r2SCAN meta-GGA predicts that a Hf<sub>2</sub>Au contact on GaP (110) has an areal energy density of the interface of -0.21 J m⁻². r2SCAN meta-GGA gives a HfC contact on AlGaN<sub>2</sub> (000-1) an areal energy density of the interface of 0.56 J m⁻². r2SCAN meta-GGA predicts that a ScPd<sub>2</sub>Ga contact on 4H-SiC (000-1) has an areal energy density of the interface of 1.32 J m⁻². r2SCAN meta-GGA predicts that a ScSi contact on Si (111), with interfacial As has an areal energy density of the interface of 0.78 J m⁻². r2SCAN meta-GGA gives a TiSi contact on Si (111), with interfacial Sb an areal energy density of the interface of 1.32 J m⁻². r2SCAN meta-GGA gives a MoNi<sub>3</sub> contact on Si (001) an areal energy density of the interface of -0.33 J m⁻². r2SCAN meta-GGA gives Ca on BP(001) an areal energy density of the interface of -1.41 J m⁻². r2SCAN meta-GGA gives an InP<sub>3</sub> contact on SiGe (001) an areal energy density of the interface of 0.41 J m⁻².